Zn4TeS3 (P-43m)
functional: r²SCAN
static k value: 9.4

Bi4Mg4CaBa (P2/m)
functional: r2SCAN+rVV10
static k value: 16.9